MoWCSi [P3m1, #156]
functional: GGA-PBEsol
minimum optical phonon frequency ω$_{min}$ at the Γ point (imaginary modes negative): 169.0 cm^-1
basal-plane resistivity due to electron-phonon scattering at 300 K: 26.64 μΩ-cm
ρ$_{c}$ (phonon-limited, 300 K): 13.73 μΩ-cm
EPC constant λ: 0.313
electron MFP at 300 K: 7.988 nm

O3-NaRhO2 [R-3m], +3% biaxial strain in the (11-20) plane, other dimensions held
functional: GGA-PBE
energy relative to the unstrained structure: 16.12 meV atom⁻¹
average of the two in-plane principal stresses (tension taken as positive): 7.169 GPa